DFT results

## La3CoSb (lanthanum cobalt antimonide) (space group Pm-3m)
PBEsol results
formation energy: -0.5 eV per atom